We ran EAM (force field) on NiAl4 in R-3m (remark: doubtful: it relaxed to a cell whose proportions differ from the given one's by over 8%) and found that its volume is 16 Å³ per atom.